DFT results

compound & symmetry & system & theory & remark & result \\
\hline
zinc-blende ZnSe & - & indium substitutional on zinc paired with a vacancy on the selenium sublattice, most stable geometry for each charge state & hybrid DFT (HSE06) & it may have changed its form; not checked against measurements & strain-induced change in formation energy of the defect in charge state +1 with the Fermi level at the valence band maximum, most favourable orientation, (001) biaxial strain of -2% 37 meV; change in defect formation energy at -1% strain under uniaxial stress along [110] for charge state +1, most favorable orientation, Fermi level at the VBM 39 meV \\
zinc-blende gallium antimonide & F$\bar{4}$3m & beryllium substitutional on gallium paired with a vacancy on the antimony sublattice, most stable geometry for each charge state & hybrid DFT (HSE06) & a charge isn't stable at this strain; not checked against measurements & strain-induced change in formation energy of the defect in charge state +2 with the Fermi level at the valence band maximum, most favourable orientation, (001) biaxial strain of -2% 246 meV; change in defect formation energy at -1% strain under uniaxial stress along [110] for charge state +2, most favorable orientation, Fermi level at the VBM 143 meV \\